Calculated properties

Compound & Symmetry & System & Theory & Result \\
\hline
LiLaMg2 & P4_2/mmc, No. 131 & - & r²SCAN & bulk elastic modulus 33 GPa \\
Tl2ZrTa2WO11 & P-1, No. 2 & (01-1) surface & r²SCAN & surface energy γ 0.74 J/m^2 \\